Within r2SCAN+rVV10, a surface In atom (bonded to 4 O; 4.3 Å below the adsorbate-free surface's top heavy atom) beside the adsorbed product of the step O-H* + O-AlMe(OiPr)* → (O)2Al(OiPr)* + CH4 (earlier: AlMe2(OiPr) monomer binds at O-H and loses Me as CH4) on amorphous InGaZnO4 with 6.9 OH per nm² (coverage 0.86 per nm²) (remark: one small patch, and a learned potential made the glass; the surface is metastable, as it has a lower form; the product may have lower forms) is found to have a shortest In-O bond distance of 2.02 Å and a d_max(In–O) of 2.12 Å. Within r2SCAN+rVV10, a surface In atom (bonded to 5 O, and to Cl of the adsorbate; 0.9 Å below the adsorbate-free surface's top heavy atom; one of 2 alike) beside reacted BCl3 (split into BCl2 (on O) and Cl (on In)) on C-type (bixbyite) In2O3(111) without adsorbates (adsorption density 0.56 nm⁻²) (remark: other products may be lower) is found to have a shortest In-O bond distance of 2.11 Å, a d_max(In–O) of 2.38 Å and an In(surface)-Cl(adsorbate) bond distance of 2.64 Å.